When Si adsorbed on Nb(110) (Si coverage 1.6 atoms/nm², lowest-energy site) is calculated with rev-vdW-DF2, the height of Si relative to the top atomic plane of the clean surface is 1.69 Å, the shortest Si–Nb distance is 2.49 Å and the Si Bader charge is -0.65 e.